First-principles data

compound & space group & case & functional & defect formation energy [eV] \\
\hline
copper disulfide & No. 205 & neutral S-site vacancy (VS), supercell of 24 atoms, under sulfur-rich conditions & DFT (PBE) & 0.88 \\
ditungsten boride & No. 140 & neutral interstitial N atom ($\mathrm{N_{i}}$), (001) biaxial strain ε = -2%, 24-atom cell, B-rich limit & PET-OMat-S (machine-learned potential) & 2.38 \\
Zr3N4 & I-43d & neutral Zr vacancy, 28-atom cell, N-rich & DFT (PBEsol) & 7.97 \\
InAl$_2$N$_3$ & No. 8 & neutral N-site vacancy (VN) (site 3 of 6), 36 atoms per supercell, pure elements as reference & DFT-LDA & 4.94 \\